Ba2P7Br (P21/m) / r2SCAN+SOC / undoped Seebeck coefficient with scattering by density of states (900 K) 31 μV/K